Simulation summary

* monoclinic CrPSe$_{4}$ in C2/m: r2SCAN+rVV10 mean electron mass 0.66 m_e